At the DFT (PBE) level, Cs2AgSbCl6 double perovskite (space group Fm-3m) (+1.5% biaxial strain in the (001) plane) shows a calculated energy band gap of 1.33 eV.